{"compound": "Y4In3GaO12", "space_group": "P-1, no. 2", "method": "PBEsol", "cell volume per atom [Å³/atom]": 12}